DFT results

Formula	Space group	System	Functional	Remark	Result
amorphous InGaZnO4 (cooled at 3 K/ps)	-	O atom (neighbours Ga at 1.89 Å (which has 3 O), In at 2.15 Å (6 O), Zn at 2.16 Å (5 O), In at 2.30 Å (6 O); 3.28 Å from the defect) at an O vacancy (charge +1; the missing O was bonded to 1 Ga and 2 Zn; nearest metals Ga at 1.8 Å, Zn at 2.1 Å, Zn at 2.1 Å, Zn at 3.2 Å and Zn at 3.5 Å)	LAK on r2SCAN geometries	not checked against measurements; a learned potential made the glass; this form is never the stable one in HSE06	isotropic ¹⁷O hyperfine coupling -35.5 MHz; principal ¹⁷O hyperfine value (smallest in size) -26.3 MHz; principal ¹⁷O hyperfine value (middle in size) -26.4 MHz; principal ¹⁷O hyperfine value (largest in size) -53.8 MHz
Rh	No. 225	free-standing 0.94 nm thick (110) film, 7-monolayer film, J ∥ [001], 300 K	r2SCAN	not checked against measurements; magnetic here, unlike the bulk, perhaps spuriously; functionals differ widely on its moments; another spin state competes	ballistic conductance per width 18.5 G₀/nm; ballistic conductance per cross-sectional area 1.52 ×10¹⁵ S/m²; ratio to the bulk's ballistic conductance per area 0.639; ratio to the bulk's conductivity (at the same constant relaxation time) 0.446; share of the ballistic conductance in the majority spin channel 58 %
amorphous SiO2 with 4.1×10¹⁴ OH/cm²	-	reaction [C2H3O2]* + Mo(PhEt)2 → [C2H3O2]Mo(PhEt)* + PhEt (Mo(PhEt)2 = bis(ethylbenzene)molybdenum) at a full inhibitor layer of acetic acid (bound by AcOH + OH* → C2H3O2* + H2O; 3.4 per nm²), less one molecule per cell,, 1.45 nm² slab cell, gas phase at 10 Pa	transition-state theory on r2SCAN+rVV10	not checked against measurements; from a constrained structure, not a true saddle; one patch of a glass that a learned potential made; the constraint may raise the top; the products lie above the transition state; the slab has a lower form; with estimated vibrations	log10 of the reaction probability per collision (250 °C) -17.5
gas-phase EI fragmentation pathway C3H6 + e⁻ → CH3CCH2 + H⁺ + 2e⁻	-	parent molecule: propene	B2GP-PLYP-D3(BJ)//ωB97X-D3(BJ)	this method's mean absolute error is over its lab check's limit	thermochemical threshold energy at 0 K 18.08 eV
amorphous In-Ga-Zn oxide (In:Ga:Zn = 2:2:1)	-	In atom (bonded to 6 O at 2.05 to 2.31 Å), defect-free, quenched sample 2	HSE06 on r2SCAN geometries	such values missed their lab check, which had only other elements; a learned potential made the glass	quadrupole coupling C_Q of ¹¹⁵In 192 MHz
cubic diamond (C)	-	single vacancy adjacent to a substitutional B atom, 0 charge state, S = 1/2, symmetry close to Cs	PBEsol on HSE06 geometries	may be spin-contaminated	net spin on all the B atoms -0.01 electrons; net spin on all the C atoms 1.00 electrons
gas-phase reaction InMe2I → InMeI + Me	-	-	a collision-limit estimate on ωB97M-V//PBE0-D3(BJ)	not checked against measurements	log10 of an upper bound on the high-pressure rate constant in s⁻¹ (200 °C) -10.6; log10 of an upper bound on the high-pressure rate constant in s⁻¹ (300 °C) -5.6; log10 of an upper bound on the high-pressure rate constant in s⁻¹ (400 °C) -2.0
C_Mo in the first atomic plane of stepped Mo(321)	-	C moves off-site on relaxation	r2SCAN+rVV10 on rescaled rev-vdW-DF2 geometries	the same calculation in rev-vdW-DF2 missed its lab check on pure metals	substitution energy (C taken from gaseous CH4 minus 2 H2, Mo returned to solid Mo) 0.98 eV; segregation energy (from the like site 4.0 Å deep, negative if this site is favored) -3.16 eV